When Cs2RbTaO8 [I-42m] (+3% biaxial strain in the (001) plane) is calculated with PW91, the electron effective mass is 1.22 m_e. When MnFe2Pt3Ni6 [Pmm2, No. 25] is calculated with PBEsol, the density is 12.73 g/cm³, the mean distance to the nearest neighbour is 2.516 Å, the lattice constant a is 3.629 Å, the lattice constant b is 3.655 Å, the lattice constant c is 10.86 Å and the mean distance from the Pt site to its 12 nearest neighbours is 2.599 Å. We ran optB86b-vdW+U on MnHg2Te3 [Cm, No. 8] ([010], [001] shear strain component = +4.5%) and found that its largest spin moment on one atom is 4.415 μB. When rutile magnesium fluoride (at a pressure of 2.5 GPa) is calculated with PBEsol+D3(BJ), the computed band gap is 7.14 eV. In experiments on MgF2 (P42/mnm) at ambient pressure, the band gap is 12.0 eV.